| Formula | System | Functional | Remark | Energy relative to the polar orthorhombic Pca2_1 phase [meV per formula unit] |
|---|---|---|---|---|
| non-polar orthorhombic (Pbcn) HfO2 with Gd on 3.12% of the cation sites and Nb on 3.12% of the cation sites | stress-free, one quasi-random Hf30GdNbO64 cell | DFT (PBEsol) | not checked against measurements | 60.3 |
| antipolar Pbca HfO₂ co-doped with 3.12% Al and 3.12% Sc on the cation sublattice and charge-compensated by 1.56% vacancies on the O sublattice | zero external stress, random alloy modelled by one Hf₃₀AlScO₆₃ SQS | DFT (r2SCAN) | not checked against measurements | -11.1 |
| HfO₂ in the antipolar Pbca structure, dual-substituted on the cation sublattice with 6.25% La and 6.25% Nb | zero external stress, random alloy modelled by one Hf₂₈La₂Nb₂O₆₄ SQS | DFT (r2SCAN) | not checked against measurements | -12.9 |
| charge-compensated Nd-doped tetragonal HfO₂ (P42/nmc) with Nd on 12.5% of cation sites and vacancies on 3.12% of O sites | zero external stress, random alloy modelled by one Hf₂₈Nd₄O₆₂ SQS | DFT (PBEsol) | the same calculation in r2SCAN+rVV10 missed its lab check; the polar phase is strongly distorted; the tetragonal cell is distorted, and is tetragonal only on average | -10.9 |
| tetragonal (P42/nmc) ZrO₂:Ga,F with Ga at a cation-site fraction of 3.12% and F at an anion-site fraction of 1.56% | zero external stress, random alloy modelled by one Zr₃₁GaO₆₃F SQS | HSE06 on r2SCAN+rVV10 geometries | the same calculation in r2SCAN+rVV10 missed its lab check | 21.5 |
| antipolar Pbca Hf₀.₅Zr₀.₅O₂ co-doped with 6.25% Y and 6.25% Sc on the cation sublattice and charge-compensated by 3.12% vacancies on the O sublattice | zero external stress, random alloy modelled by one Hf₁₄Zr₁₄Y₂Sc₂O₆₂ SQS | DFT (r2SCAN) | not checked against measurements; the polar phase is strongly distorted | 0.7 |
| orthorhombic antipolar Hf₀.₅Zr₀.₅O₂ (space group No. 61, Pbca) containing samarium on 12.5% of its cation sites and charge-balancing oxygen vacancies on 3.12% of its O sites | zero external stress, random alloy modelled by one Hf₁₄Zr₁₄Sm₄O₆₂ SQS | HSE06 on r2SCAN+rVV10 geometries | not checked against measurements; the polar phase is strongly distorted | 0.5 |
| non-polar orthorhombic (Pbcn) ZrO2 with Sc on 12.5% of the cation sites and Nb on 12.5% of the cation sites | stress-free, one quasi-random Zr24Sc4Nb4O64 cell | DFT (PBEsol) | not checked against measurements | 71.5 |